Calculated properties

Calculations on In2Zr (I4_1/amd, No. 141) with r2SCAN+SOC yield an electronic density of states near the Fermi level (within about 0.4 eV) of 0.368 states/eV per atom. Calculations on a Sn-for-In substitution (site 7 of 7) in GaIn7P6As2 (P3m1, No. 156) (1 out of 21) with r2SCAN meta-GGA (remark: doubtful) yield a substitution energy E_sub of 1.2 eV. With r2SCAN meta-GGA, we obtain for Si substituting for Ti in TiCr2 (Fd-3m) (1 in 8) an a of 6.788 Å, an average distance from the dopant site to its 16 nearest neighbors of 2.828 Å and a relative change in volume per atom of -1.534 %. Calculations on a neutral Ga-on-Pd antisite in GaPdLaN (P4/nmm, No. 129) (32-atom simulation cell) with TM yield an electronic density of states near the Fermi level (within about 0.4 eV) of 0.342 states/eV per atom. Calculations on FeNi5P (P4/mmm) with DFT (PBEsol) yield an a of 3.550 Å and a lattice parameter c of 6.131 Å. With PET-OMat-S (machine-learned potential), we obtain for Br substituting for Se (site 2 of 2) in V2CrS4Se2 (P3m1) (1 in 8) (remark: doubtful: it includes the strain energy of another functional's geometry) a substitution energy E_sub of 0.8 eV. With DFT (PBEsol), we obtain for a neutral Se interstitial in Cd4HgSSe4 (Imm2) (30-atom cell, from the pure elements) a formation energy of 1.4 eV. Calculations on the (10-10) facet of Pt5Mo (P-62m, No. 189) (thickness t = 8.3 Å) with DFT (PBEsol) yield a γ_surf of 2.3 J m-2. With HSE06 hybrid DFT, we obtain for BaMg2P2O8 (R-3) a calculated largest eigenvalue gap in the neighborhood of the Fermi level of 7.446 eV and a calculated energy gap between occupied and unoccupied states of 7.446 eV. Calculations on VMoCr2N4 (P-6m2, No. 187) with r2SCAN meta-GGA yield a formation energy of -0.7 eV atom⁻¹. With MACE-MPA-0+D3(BJ) (machine-learned potential), we obtain for a neutral Se vacancy defect (site 1 of 7) in Mo2W2SSe7 (P3m1, No. 156) (pure-element reservoirs, 36-atom supercell) a formation energy of 3.0 eV. Calculations on Y2NiZn (Fm-3m) with DFT (PBEsol) yield a volume per atom of 20 Å³ per atom. With OFR2, we obtain for Sc10CoNi (P-1) (remark: doubtful: it includes the strain energy of another functional's geometry) a formation energy of -0.1 eV atom⁻¹. Calculations on the (11-20) facet of Al4Cu3 (R-3m, No. 166) (thickness t = 7.0 Å) with r2SCAN+D3(BJ) yield an electronic density of states near the Fermi level (within about 0.2 eV) of 0.378 states/eV per atom. Calculations on a Bi-for-S substitution (site 2 of 2) in Cd2SSe (Pmm2, No. 25) (1 out of 6) with MACE-MPA-0 (machine-learned potential) yield a substitution energy E_sub of 1.9 eV. With vdW-DF-cx, we obtain for the (001) surface of Pd3AuSn (C2/c) (9.2 Å film) an E_vac − E_F of 4.9 eV.